| crystal | space group | method | remark | energy of mixing from Au2AgZn and Au2AgCd in the P4/mmm structure [meV/atom] |
|---|---|---|---|---|
| tetragonal CdZnAg2Au4 | I4/mmm | DFT (PBEsol) | doubtful: the cell and its end members may not have kept one structure | 18.61 |